HSE06 predicts that W₃Sr₅O₁₄ (space group Cc) has a calculated VBM–CBM gap of 4.0 eV.
r2SCAN+rVV10 predicts that Ca₃Se₂S (space group Cc) has a lattice thermal conductivity along the a axis at room temperature from the Boltzmann transport equation with r2SCAN of 3.07 W m-1 K-1, a r2SCAN lattice thermal conductivity κ_L in the b direction at room temperature from the phonon Boltzmann equation of 2.68 W m-1 K-1, a κ_L along c at room temperature (r2SCAN-BTE) of 3.08 W m-1 K-1, a cutoff MFP giving half of the total lattice thermal conductivity at room temperature by the BTE with the r2SCAN meta-GGA of 15.9 nm, a mean κ_lat at room temperature with no phonon–isotope scattering (r2SCAN phonon BTE) of 2.96 W m-1 K-1 and a four-phonon scattering fraction for heat-carrying modes at room temperature from the Boltzmann transport equation with r2SCAN of 9.6 %.
r2SCAN predicts that Be₃Pd₂Rh(001) (space group P4/mmm) has a surface energy of 1.9 J/m2.
r2SCAN gives ordered Hf₀.₅Zr₂.₅N₂ (space group C2/m) a formation enthalpy of -1.6 eV/atom.